First-principles data

Calculations on a Ga atom (with a share of the trapped electrons; neighbours O at 1.79, 1.85, 1.87 and 1.93 Å; nearest metal In at 3.05 Å; 2.28 Å from the defect) at an O vacancy (charge 0; the missing O was bonded to 2 In, 1 Ga and 1 Zn; nearest metals Zn at 1.8 Å, In at 1.8 Å, Ga at 2.3 Å, In at 2.6 Å and Zn at 3.3 Å) in amorphous 1:3:6 indium-gallium-zinc oxide with LAK ΔSCF on r2SCAN geometries (remark: not checked against measurements; a learned potential made the glass; it may ionize in a larger cell) yield a ΔBE(Ga 2p) relative to the Ga mean in the defect-free film of -0.25 eV. Calculations on Sb on Si's site in zinc-blende SiGe (space group F-43m) (an ordered alloy, in its lowest form at each charge) with r²SCAN (remark: not checked against measurements) yield an isotropic elastic dipole in charge state +1 with the Fermi level at the VBM (positive for lattice expansion) of 7.3 eV. Calculations on Cu/Au(111) (single adatom, B step, triangular microfacet) with transition-state theory on PBEsol with r2SCAN+rVV10's prefactor (remark: the same calculation in r2SCAN+rVV10 missed its lab check on barriers) yield a hopping rate per path for step descent at 25 °C of 180000 s⁻¹, a hopping rate per path for step descent at 100 °C of 5.1e+06 s⁻¹, a hopping rate per path for step descent at 250 °C of 2.2e+08 s⁻¹ and a hopping rate per path for step descent at 400 °C of 1.8e+09 s⁻¹. With r2SCAN+rVV10, we obtain for dicarbonyl(cyclopentadienyl)(ethyl)ruthenium adsorbed on a-Al2O3 slab with 7.2 surface OH per nm² (slab cell with a surface area of 1.11 nm²) (remark: includes a surface proton's move; one patch of a glass that a learned potential made; the slab has a lower form) a μ_cell(after adsorption) − μ_cell(before adsorption), positive for the positive end outward of 0.58 e Å, a ZPE correction to the adsorption energy of 0.04 eV and an adsorption entropy from harmonic vibrational frequencies at 250 °C and 1 bar of -202 J/(mol K). With ωB97M-V//ωB97X-D3(BJ), we obtain for the gas-phase DEA reaction CuH2 + e⁻ → CuH⁻ + H (remark: not checked against measurements; the double hybrid and the other functionals disagree) a thermochemical onset at 0 K of 0.98 eV. Calculations on an O atom (bonded to 3 In and 1 Zn; 3.86 Å from the defect) at interstitial H (charge +1; as a hydroxyl; nearest metals In at 2.6 Å, In at 2.7 Å, In at 2.7 Å, Ga at 2.9 Å and In at 3.0 Å) in amorphous 10:1:1 indium-gallium-zinc oxide with r²SCAN (remark: such values missed their lab check; a learned potential made the glass) yield a ¹⁷O quadrupole coupling C_Q (eQV_zz/h) of -1.96 MHz and an EFG tensor asymmetry of 0.72. Calculations on Bi_Si at the (110) APB in silicon carbide (SiC) (space group F-43m) (after shear displacement parallel to the boundary plane, starting from the ideal structure, defect charge q = +1) with r²SCAN yield a nearest-neighbor distance of Bi on the site nearest the fault plane of 2.132 Å and a nearest-neighbor distance of Bi far from the fault of 2.139 Å. With LAK on r2SCAN geometries, we obtain for an H atom (neighbours Zn at 1.64 Å (which has 3 O), In at 2.10 Å (4 O); nearest O at 2.50 and 2.54 Å) with the most spin in its sphere at an O vacancy holding two H (charge +1; as two H on metals; the missing O was bonded to 1 In and 3 Zn; nearest metals Zn at 1.7 Å, In at 1.9 Å, Zn at 2.2 Å, Zn at 2.7 Å and In at 3.2 Å) in amorphous indium-zinc oxide (1:2 In:Zn) (remark: a learned potential made the glass; this form is never the stable one in HSE06) an atomic s spin population ρs in the PAW sphere of 0.129 electrons. Calculations on the gas-phase reaction InH2(SH) → InH2 + SH with PBE0-D3(BJ) (remark: not checked against measurements) yield a reaction enthalpy for bond cleavage at 298 K of 327.9 kJ/mol and a ΔS(298 K, 1 bar) for the reaction of 139 J/(mol K). Calculations on the gas-phase dissociative electron attachment e⁻ + HfEtCl → HfCl⁻ + C2H5 with B2GP-PLYP-D3(BJ)//ωB97X-D3(BJ) (remark: not checked against measurements; the spin-orbit correction may lower a closed shell slightly too much) yield a thermochemical onset at 0 K of 2.59 eV. Calculations on the etch step (*Ge)3GeCl + MeOH(g) → (*Ge)3Ge(OCH3) + HCl(g) (MeOH replacing Cl) on Ge(111) with a single chlorine atom chemisorbed on each first-layer germanium atom (1.25 nm² slab model) with transition-state theory on HSE06-D3(BJ)//r2SCAN+rVV10 with a CCSD(T) cluster correction (remark: r2SCAN+rVV10 missed its lab check on barriers) yield a log base 10 of the number of barrier crossings per second per open site from the gas at 25 °C and 1 Torr of -19.1, a log base 10 of the number of barrier crossings per second per open site from the gas at 250 °C and 1 Torr of -10.8, a log base 10 of the number of barrier crossings per second per open site from the gas at 600 °C and 1 Torr of -6.2, a log₁₀[k(25 °C)/s⁻¹] for reaction from the adsorbed complex of -11.8 and a log₁₀[k(250 °C)/s⁻¹] for reaction from the adsorbed complex of -2.6. With r2SCAN-D4//ωB97X-D3(BJ), we obtain for the gas-phase dissociative ionization e⁻ + NbF → Nb⁺ + F + 2 e⁻ (remark: not checked against measurements; an atom's spin-orbit lowering may be too small) a thermochemical onset at 0 K of 12.91 eV. With r²SCAN, we obtain for Si3Ge (P-4m2) doped with tellurium to 7.5×10²⁰ cm⁻³ (2.08% of the silicon sites) (ordered alloy, periodic array of neutral dopants, site beside 2 Si and 2 Ge, at the undoped r2SCAN lattice, site symmetry mm2, no spin-orbit coupling) (remark: not checked against measurements; another form is close in energy, and other methods may prefer it) an energy of the conduction valley at 0.33 of the way from Γ to Z relative to the band edge (undoped host) of 0.189 eV and a change on doping in the energy of the conduction valley at 0.33 of the way from Γ to Z relative to the band edge of -0.088 eV. Calculations on a Pbcn ZrO2 (111) slab in vacuum (5 cation layers) (reference cell for hkl: 5.0 × 5.6 × 5.2 Å, adsorbate loading per face: 2 H2O per 48 Å²) with LDA on r2SCAN+rVV10 geometries (remark: not checked against measurements; the Pbcn crystal isn't quite a minimum; it may have no barrier to the lower form; sensitive to the arrangement of H; only metastable) yield a magnitude of the vacuum-level offset between the two faces of 0.00 eV. Calculations on a single molybdenum adatom at an A-type step, with its square microfacet, on Co(0001) with transition-state theory on RPBE (remark: the same calculation in r2SCAN+rVV10 missed its lab check on barriers; functionals disagree on its spin) yield a step-edge diffusion hop rate per path along the lower side of the step at 25 °C of 5600 s⁻¹, a step-edge diffusion hop rate per path along the lower side of the step at 100 °C of 330000 s⁻¹, a step-edge diffusion hop rate per path along the lower side of the step at 250 °C of 3.4e+07 s⁻¹ and a step-edge diffusion hop rate per path along the lower side of the step at 400 °C of 4.5e+08 s⁻¹. With RPBE, we obtain for N adatom on a bare W(110) slab (0.88/nm² coverage) (remark: the same calculation in r2SCAN+rVV10 missed its lab check) a ΔE_ads (negative means binding) of -6.62 eV and a binding energy relative to ½ N2 (negative = more stable than ½ N2) of -1.56 eV.